First-principles data

GGA-PBEsol run on Sn₃RhLa (I4mm, tetragonal) finished: DOS near EF (about ±0.4 eV) = 0.380 states/eV per atom
rev-vdW-DF2 run on La2Pt2Ge3 (P21/m), Y substituting for La (9-fold site), 1 in 8 finished: DOS near EF (about ±0.4 eV) = 0.409 states/eV per atom